Task: estimate the GGA-PBEsol result for In3Al2P4As in Imm2.
Answer: calculated electronic band gap 1.1 eV

Q: What does GGA-PBEsol give for Ba6O5F(010) surface in No. 12 (11.6 Å thick film)?
A: The calculated electronic band gap is 0.0 eV.

Task: estimate the HSE result for the (110) face of Ba-Mg compound Ba5Mg in No. 12 (8.3 Å thick film).
Answer: calculated electronic band gap 0.0 eV

Q: What does optPBE-vdW give for the (001) face of Nb-Mo compound NbMo in No. 227 (12.8 Å thick film)?
A: The calculated electronic band gap is 0.0 eV.

Q: What does HSE give for the (010) surface of ScRh6Ga5 in Cmmm (12.8 Å film)?
A: The calculated electronic band gap is 0.0 eV.

Task: estimate the HISS result for the (101) face of strontium nickel silicide (SrNi2Si2) in No. 139 (7.5 Å thick film).
Answer: calculated electronic band gap 0.0 eV

Task: estimate the HSE06+D3 result for a freestanding sheet of GaTeSiAs in No. 156 (3-layer stack) (remark: doubtful).
Answer: calculated electronic band gap 1.1 eV

When bulk Sb2Se1.5Te1.5 (alloy) is measured, the optical gap is 0.09 eV (optical properties).
Q: What does GGA-PBEsol give for the (010) surface of Sb4Se3Te3 in Immm (6.0 Å film)?
A: The calculated electronic band gap is 0.0 eV.